Computed values

According to HSE06, cubic GeTe2 (Pa-3, No. 205) (fixed PbTe2 cell) has a computed smallest direct gap of 0.859 eV.
At the HSE06+D3 level, Zr2TiS4Se2 (P3m1) shows a computed band gap of 0.78 eV.